DFT results

When Al substituting for Mg in MgCdZn2O4 in P-42m (1 in 4) is calculated with HSE06, the calculated largest spacing between adjacent energy levels near the Fermi level is 2.161 eV and the calculated HOMO-LUMO energy gap ΔE_HL is 0.000 eV.